With r²SCAN+D3(BJ), we obtain for rhombohedral HfSnPtSe₆ [R3] (ε_biax = +2.4% in the (0001) plane) (remark: without LO-TO splitting) an ω_max(Γ) of 220 cm^-1.
With PET-MAD-S 1.6 (machine-learned potential), we obtain for Zr3Ga5 [Pmmm] a V/N of 18.2 Å³ per atom.
Calculations on tetragonal Ta₂MoSi [P4₂/mmc] with LAK yield an electronic DOS in a window of about ±0.2 eV centered on the Fermi energy of 0.436 states/eV per atom.
With HSE06, we obtain for orthorhombic Mg₃ZnO₄ [Imm2] (at 8 GPa) a calculated electronic band gap of 4.45 eV.
Calculations on BaPdSnSi2 [I4mm] (on the lattice of BaPdGeSi2) with HSE06 yield a calculated electronic band gap of 0.00 eV.
With MACE-MPA-0 (machine-learned potential), we obtain for tetragonal MoPtNi₂ [I4̄m2] a single-crystal elastic constant C44 of 136.2 GPa, a νH of 0.329, a longitudinal acoustic velocity (polycrystalline average) of 5.660 km/s, a transverse elastic wave velocity in the polycrystal of 2.860 km/s and an elastic-constant Debye temperature TD of 404.1 K.
Calculations on tetragonal SnTe₃ [P4/mmm] with PET-OMat-S (machine-learned potential) (remark: without LO-TO splitting) yield an ω_max(Γ) of 113 cm^-1.
Calculations on Sc2ZrZnCu2Al3 [Amm2] with r²SCAN yield an electronic DOS in a window of about ±0.2 eV centered on the Fermi energy of 0.534 states/eV per atom.
Calculations on tetragonal BaInGa₃ [I4̄m2] with PET-MAD-S 1.6 (machine-learned potential) yield a single-crystal elastic constant C44 of 36.14 GPa, a νH of 0.244, a longitudinal acoustic velocity (polycrystalline average) of 3.653 km/s, a transverse elastic wave velocity in the polycrystal of 2.124 km/s and an elastic-constant Debye temperature TD of 242.7 K.
Calculations on tetragonal LiYTe₂ [P4/mmm] with PET-MAD-S 1.6 (machine-learned potential) (remark: without LO-TO splitting) yield an ω_max(Γ) of 215 cm^-1.
With HSEsol, we obtain for tetragonal Zn₂SSe [I4̄2d] a calculated electronic band gap of 2.70 eV.
With HSE06, we obtain for orthorhombic Ba₂PbO₄ [Pbam] a min. optical phonon freq. at Γ (imag. as negative) of 56.24 cm^-1.
With HSE06, we obtain for orthorhombic Zr₂CdN [Cmcm] (remark: without LO-TO splitting) an ω_max(Γ) of 536 cm^-1.
Calculations on AlTe [R-3m] with PET-OMat-S+D3(BJ) (machine-learned potential) yield a V/N of 30.5 Å³ per atom.
With r²SCAN, we obtain for HfSnS4 [Cmmm] a V/N of 22.8 Å³ per atom.
Calculations on C2MgN2S2 [P21/c] with r²SCAN yield a direction-averaged hole mass mh (harmonic mean) of 2.214 m₀.
Calculations on LiCd2InS4 [I-42m] with HSE06 yield a calculated minimum direct band gap of 2.712 eV.
With SOGGA, we obtain for tetragonal YFe₂Ga₂C [P4/mmm] (+3% equibiaxial strain in (001), other strain components zero) (remark: without LO-TO splitting) an ω_max(Γ) of 460 cm^-1.
With AFQMC, we obtain for tetragonal Cs₂Ca₂AsSb [P4mm] a crystal binding energy relative to isolated atoms of 2.781 eV atom⁻¹.
With r²SCAN, we obtain for LaNiO3 [Imma] (+0.75% shear strain between [010] and [001]) a mean nearest-neighbor separation of 2.026 Å, a minimum distance from Ni to its nearest neighbors of 1.914 Å and a maximum distance from Ni to its first-shell neighbors of 1.926 Å.
Calculations on monoclinic Cu₂CoCrO₄ [C2/m] (ε_biax = +2.4% in the (001) plane) with HSE06 yield a calculated electronic band gap of 2.49 eV.
With PBEsol, we obtain for monoclinic CdInGaSe₂Te₂ [C2] an electron effective mass of 0.11 m₀.
Calculations on hexagonal Ni₃In [P6₃/mmc] (ε_biax = +4.5% in the (112̄0) plane) with HSE06 (remark: doubtful) yield a V/N of 13.9 Å³ per atom.
Calculations on layered LiNbO₂ (-3% axial strain in the [112̄0] direction) with MS0 yield a strain energy of 12.21 meV per atom and a uniaxial normal stress (compression negative) of -13.46 GPa.
Calculations on orthorhombic RbLi₂F₃ [Immm] with r²SCAN+SOC yield a calculated electronic band gap of 8.24 eV.
Calculations on tetragonal PdIn₂ [I4/mcm] with HSE06 (remark: without LO-TO splitting) yield an ω_max(Γ) of 191 cm^-1.
With HSE06, we obtain for trigonal Cd₄STe₃ [P3m1] a calculated minimum direct band gap of 1.105 eV.
With PET-MAD-S 1.6+D3(BJ) (machine-learned potential), we obtain for monoclinic K₂ThSnSeS₃ [Pm] a transverse elastic wave velocity in the polycrystal of 2.363 km/s and an elastic-constant Debye temperature TD of 255.7 K.
With PET-MAD-S 1.6 (machine-learned potential), we obtain for orthorhombic SiGe [I2₁2₁2₁] an isotropic average of the lattice thermal conductivity tensor at room temperature of 36.60 W/mK and a mean phonon thermal conductivity κph at room temperature, excluding phonon-isotope scattering of 40.86 W/mK.
Calculations on Sc3GaO [Pmmm] with r²SCAN yield an electronic DOS in a window of about ±0.2 eV centered on the Fermi energy of 0.497 states/eV per atom, a free-carrier plasma energy averaged over all directions of 3.332 eV, a direction-averaged ρλ of 18.05 10⁻¹⁶ Ω m² and a relative energy vs. the Pm3̄m polymorph of 94.05 meV per atom.
With r²SCAN, we obtain for orthorhombic NiCuZnAl [Cmm2] a V/N of 12.2 Å³ per atom.
With HSE06, we obtain for tetragonal SnGeSi₆ [P4̄2m] (ε_biax = +1.2% in the (001) plane) a calculated electronic band gap of 0.77 eV.